amorphous SiO2/HfO2 with an oxide layer of 50% Ta and 50% Y
functional: r2SCAN
remark: a learned potential made the glass
increase in total thickness (Δd): 2.94 Å
energy relative to the crystalline oxide, normalised per cation: -0.049 eV

amorphous SiO2/HfO2 interface modified by a layer of sodium oxide
functional: r2SCAN
remark: a learned potential made the glass
increase in total thickness (Δd): 1.55 Å
energy relative to the crystalline oxide, normalised per cation: -1.29 eV

amorphous SiO2/HfO2 interface modified by a layer of gallium oxide
functional: r2SCAN
remark: a learned potential made the glass
increase in total thickness (Δd): 2.05 Å
energy relative to the crystalline oxide, normalised per cation: 0.316 eV

SiO2/HfO2 (amorphous, oxide dipole layer with Lu/Th = 50/50)
functional: r2SCAN
remark: a learned potential made the glass
increase in total thickness (Δd): 2.80 Å
energy relative to the crystalline oxide, normalised per cation: 0.341 eV

amorphous SiO2/HfO2 with an oxide layer of 75% Zr and 25% Ge
functional: r2SCAN
remark: a learned potential made the glass
increase in total thickness (Δd): 2.65 Å
energy relative to the crystalline oxide, normalised per cation: 0.347 eV